r2SCAN gives the (213) surface of Co3B (space group I4/mcm) a surface energy of 2.46 J/m2.
r2SCAN gives monoclinic Ag3HgRu4O12 (space group C2/m, #12) a density of 7.11 g/cm³, a cohesive energy of 4.22 eV/atom and a states at Fermi level of 0.417 per eV per atom.